crystal & symmetry & system & theory & remark & energy of substitution [eV] \\
\hline
Ta4WSe10 & - & Nb substituting for Ta (site 4 of 4) in a sheet, 1 in 8 & r²SCAN & - & -0.2 \\
cubic V$_6$PtIn & Pm$\bar{3}$ & Pt-site Au (Au$_{\mathrm{Pt}}$), 1 out of 4 & LDA & doubtful: it includes the strain energy of another functional's geometry & 1.5 \\
Sn3SeTe2 & P-3m1 & Sb substituting for Se, 1 in 4 & r²SCAN & doubtful & 0.9 \\
orthorhombic Fe$_3$Co$_4$NiB$_4$ & Cmm2 & Fe-site Mn (Mn$_{\mathrm{Fe}}$) (next to 4 B, 8 Co, 1 Fe and 2 Ni), 1 out of 9 & HSE06 & doubtful: it includes the strain energy of another functional's geometry & 0.1 \\